According to r²SCAN on HSE06 geometries, Mg on Si's site next to vanadium (V, which isn't a vacancy) on Si's site in 4H-SiC (space group P63mc) (4H polytype, charge -2, spin 1/2, on the quasi-cubic site of Si and the quasi-cubic site of Si, about C1 symmetry, nucleus: Si with 4 C at 1.81 to 1.90 Å, 3.1 Å from the atom with the most spin) has a net spin on the atom (in its Voronoi cell) of 0.008 electrons. At the r²SCAN on HSE06 geometries level, the Ta–Y complex (Ta_{Hf}–Y_{Hf}) in monoclinic HfO₂ (charge -1, spin 1/2, about C1 symmetry, nucleus: Y with 7 O at 2.17 to 2.36 Å, part of the defect, 3.31 Å from the atom with the most spin) shows a net spin on the atom (in its Voronoi cell) of 0.001 electrons. According to PBEsol on HSE06 geometries, the In–Ni complex (In_{Si}–Niᵢ) in c-Si (charge 0, spin 1/2, about Cs symmetry, nucleus: In with 4 Si at 2.48 to 2.68 Å and 1 Ni at 2.53 Å, part of the defect, 2.53 Å from the atom with the most spin) has a net spin on the atom (in its Voronoi cell) of 0.084 electrons. At the PBEsol on HSE06 geometries level, a vanadium substitutional in alpha-Ge (at the measured lattice, charge -1, spin 1, about Td symmetry, nucleus: Ge with 4 Ge at 2.45 Å, 8.0 Å from the atom with the most spin, mean of 12 alike) shows a net spin on the atom (in its Voronoi cell) of -0.002 electrons. According to r²SCAN on HSE06 geometries, the C–Sc complex (C_{O}–Sc_{Zr}) in baddeleyite (ZrO₂) (charge +1, spin 1, on the O site with 3 Zr at a mean 2.09 Å, about C1 symmetry, nucleus: Sc with 6 O at 2.03 to 2.22 Å and 1 C at 2.37 Å, part of the defect, 2.37 Å from the atom with the most spin) has a net spin on the atom (in its Voronoi cell) of 0.080 electrons. According to PBEsol on HSE06 geometries, Al on Zr's site next to W on Hf's site in HfZrO4 (space group Pc) (polar orthorhombic phase, Hf and Zr in alternate (001) planes, charge -3, spin 1, about C1 symmetry, nucleus: W with 6 O at 2.09 to 2.26 Å and 1 Zr at 2.77 Å, part of the defect and with the most spin) has a net spin on the atom (in its Voronoi cell) of 1.383 electrons. At the DD-PBE0 on HSE06 geometries level, the S–vacancy complex (S_{P}–Va_{Ga}) in zincblende GaP (charge 0, spin 1, about C3v symmetry, nucleus: Ga with 4 P at 2.36 to 2.37 Å, 4.63 Å from the atom with the most spin, mean of 3 alike) shows a net spin on the atom (in its Voronoi cell) of -0.001 electrons. At the hybrid DFT (HSE06) level, the F–Sr complex (F_{O}–Sr_{La}) in hexagonal La₂O₃ (charge +1, spin 1/2, on the O site with 6 La at a mean 2.73 Å, about C1 symmetry, nucleus: La with 7 O at 2.29 to 2.82 Å, 2.82 Å from the atom with the most spin) (remark: a lower, rearranged state exists) shows a net spin on the atom (in its Voronoi cell) of 0.000 electrons, a net p spin on the atom (in its PAW sphere) of 0.002 electrons, a net d spin on the atom (in its PAW sphere) of -0.003 electrons and a net f spin on the atom (in its PAW sphere) of 0.001 electrons. At the PBEsol on HSE06 geometries level, a vacancy of Al next to interstitial H in θ-Al2O3 (space group C2/m) (charge -1, spin 1/2, on the Al site with 4 O at a mean 1.77 Å, about Cs symmetry, nucleus: Al with 4 O at 1.73 to 1.79 Å, 3.19 Å from the atom with the most spin) shows a net spin on the atom (in its Voronoi cell) of -0.001 electrons. According to PBEsol on HSE06 geometries, O on N's site next to Si on Al's site in wurtzite AlN (space group P63mc) (charge +1, spin 1/2, about Cs symmetry, nucleus: Si with 3 N at 1.78 Å, part of the defect and with the most spin) (remark: this charge is never the stable one) has a net spin on the atom (in its Voronoi cell) of 0.458 electrons.